DFT results

Compound  Symmetry  Functional  Mean distance from Sr to its 6 nearest neighbours [Å]  Mean distance from Pb to its 6 nearest neighbours [Å]
SrPb5Si2Cl4  C2/m  r2SCAN  3.028  3.182